Simulation summary

With ωB97X-D3(BJ), we obtain for the gas-phase formation of Rh(CH$_{2}$CHCH$_{2}$)$_{2}$(PH$_{2}$) and CH$_{3}$CHCH$_{2}$ from Rh(CH$_{2}$CHCH$_{2}$)$_{3}$ and PH$_{3}$ by protonolysis a length of the reacting Rh–C bond in the first reactant of 2.13 Å, a Mayer bond order (MBO) of the reactive Rh–C bond in the first reactant of 1.77, a q$_{Hirshfeld}$(Rh) in the first reactant of 0.39 e, a H–P bond length (reacting bond, second reactant) of 1.42 Å and a Mayer bond order of the reacting H-P bond in the second reactant of 0.98.

With ωB97X-D3(BJ), we obtain for the product complex of the gas-phase protolysis Rh(EtCp)(CO)2 + HBr → RhBr(CO)2 + EtCpH (singlet; EtCpH: 1-ethylcyclopentadiene) a r(Rh–C) of the scissile bond of 2.31 Å, a MBO(Rh–C) for the bond broken during the reaction of 0.74, a r(H–Br) of the scissile bond of 5.12 Å, a MBO(H–Br) for the bond broken during the reaction of 0.00, a Rh–Br distance (bond formed in the reaction) of 2.45 Å and a rhodium-bromine bond order from Mayer analysis for the bond that the reaction forms of 0.72.